ErAsTe (Pnma); DFT-r2SCAN; root-mean-square displacement of erbium atoms along a at 298 K 0.078 Å; square root of the b-axis mean-square displacement of Er at 298 K 0.076 Å; u_rms,∥c(Er, 298 K) 0.084 Å; root-mean-square displacement of arsenic atoms along a at 298 K 0.087 Å; square root of the b-axis mean-square displacement of As at 298 K 0.082 Å; u_rms,∥c(As, 298 K) 0.079 Å
IrF3 (R-3c); r²SCAN with spin–orbit coupling (remark: The undoped crystal's own electrons and holes change the coefficient by 10 μV/K or more up to 10¹⁸ per cm³ at 900 K, and the second set's often at heavier doping and lower temperature too. Those values hang on the gap, and on giving electrons and holes the same relaxation time. r2SCAN usually makes a gap too narrow. HSE06 gives these bands a gap of 3.11 eV); undoped electrical conductivity over relaxation time at 900 K 0.0011 ×10¹⁸ per Ω m s